Simulation summary

Compound	Symmetry	Case	Method	Remark	Defect formation energy [eV]
SnSb2S2Te2	R-3m	neutral Sn-on-Te antisite, 28-atom cell, from the pure elements	LDA	doubtful: it includes the strain energy of another functional's geometry	-0.45
MoVS2Te2	P3m1	neutral antisite Mo on the vanadium sublattice, 24-atom supercell, elemental reference states	r2SCAN	doubtful: it includes the strain energy of another functional's geometry	0.74
CdZn2Se3 (cadmium zinc selenide)	P63mc	neutral Zn vacancy (site 2 of 2), 48-atom supercell, elemental reference states	r2SCAN	-	3.65
ordered Mg0.25Zn0.75S0.5Se0.5	P3m1	neutral Mg vacancy, 32-atom supercell, elemental reference states	PET-OMat-S (machine-learned potential)	-	4.07
GeSe	Pnma	neutral Ge vacancy, under +2% of biaxial strain in the (100) plane, 32-atom cell, Se-rich	LDA	doubtful: it includes the strain energy of another functional's geometry	1.48
ZrTaCN	R3m	neutral H interstitial defect, 28-atom supercell, elemental reference states	PBE	-	1.62
SiO2	P6322	neutral O vacancy (site 2 of 2), 36-atom cell, Si-rich growth conditions	r2SCAN	-	1.18
Mn2PAsS6	-	neutral Mn vacancy in a sheet, 30-atom supercell, elemental reference states	PET-OMat-S (machine-learned potential)	-	1.35
PbSiGe2	R3m	neutral Pb-on-Si antisite, 28-atom cell, from the pure elements	PET-OMAD-S (machine-learned potential)	-	0.16
Fe	I4/mmm	neutral C interstitial defect, 32-atom supercell, elemental reference states	PET-OMat-S (machine-learned potential)	doubtful	0.56
ordered Ge0.5Si2.5N4	I-4	neutral N vacancy (next to 1 Ge and 2 Si), 28-atom supercell, elemental reference states	PBE+D3	doubtful: it includes the strain energy of another functional's geometry	4.13
MnFe2Ge (manganese iron germanide)	R-3m	neutral antisite Ge on the Mn sublattice, 32-atom supercell, elemental reference states	PET-OMat-S (machine-learned potential)	-	0.63